First-principles data

1. tetragonal thallium indium diselenide [I4/mcm]: r2SCAN+rVV10 static permittivity 29
2. Ag5 F12 H2 [C2/m]: r2SCAN, with HSE06's ε∞ static permittivity 8